First-principles data

Formula & Method & Remark & Segregation energy from the energetically most favorable site in bulk copper (negative if exothermic) [eV] \\
\hline
boundary diffusion of Bi in fcc Cu along the Σ11 (113)[1$\bar{1}$0] symmetric tilt boundary & DFT-PBEsol & the same calculation in r2SCAN missed its lab check & -0.60 \\